At the r2SCAN level, W at the Σ17 (410)[001] symmetric tilt grain boundary in fcc Cu (substituting for Cu 3.2 Å from the boundary plane, one solute atom per 0.79 nm²) (remark: this method missed its lab check) shows a segregation energy relative to a substitutional site in bulk Cu (negative = favorable segregation) of -0.17 eV.